Simulation summary

Q: What does hybrid DFT (HSE06) give for Na3SnS3 (R-3)?
A: The calculated smallest direct band-gap energy Eg,dir is 2.71 eV.

Q: What does BEEF-vdW give for monoclinic Na3NbSbO2(PO4)3 (Cc)?
A: The theoretical density is 3.45 g/cm3.

Task: estimate the r2SCAN+U, averaged at 300 K result for monoclinic Cu2NiSiO5 (C2/m).
Answer: direction-averaged hole mass 2.38 m_0

Task: estimate the r2SCAN+rVV10 result for orthorhombic TiP2Se2S4 (Fdd2).
Answer: calculated Eg 1.45 eV